Formula & Symmetry & Functional & Surface energy [J/m²] \\
\hline
(110) Al$_8$In$_8$BeZn$_7$O$_{32}$ surface & Fmm2, #42 & r2SCAN meta-GGA & 1.2 \\